Simulation summary

LDA run on polar orthorhombic (Pca21) Hf0.5Zr0.5O2 with La on 6.25% of the cation sites and Ta on 6.25% of the cation sites, stress-free, one quasi-random Hf14Zr14La2Ta2O64 cell (remark: not checked against measurements) finished: bulk modulus (Voigt–Reuss–Hill average) = 223 GPa, G_VRH = 106 GPa
LDA run on polar orthorhombic (Pca21) HfO2 with N on 1.56% of the anion sites and F on 1.56% of the anion sites, Hf₃₂O₆₂NF supercell, cell shape and volume relaxed to zero stress (remark: not checked against measurements) finished: bulk modulus (Voigt–Reuss–Hill average) = 240 GPa, G_VRH = 119 GPa
r2SCAN+rVV10 run on Si-doped polar orthorhombic (Pca2_1) Hf₀.₅Zr₀.₅O₂ with Si on 6.25% of the cation sites and uncompensated vacancies on 1.56% of the O sites, stress-free, Hf₁₅Zr₁₅Si₂O₆₃ SQS supercell, one configuration (remark: not checked against measurements; uncertain, as one strain is very soft) finished: bulk modulus (Voigt–Reuss–Hill average) = 198 GPa, G_VRH = 80 GPa
r2SCAN+rVV10 run on Ce-doped monoclinic Hf₀.₂₅Zr₀.₇₅O₂ (P21/c) with 3.12% of cation sites substituted, stress-free, Zr₂₄Hf₇CeO₆₄ SQS supercell, one configuration (remark: not checked against measurements) finished: bulk modulus (Voigt–Reuss–Hill average) = 168 GPa, G_VRH = 93 GPa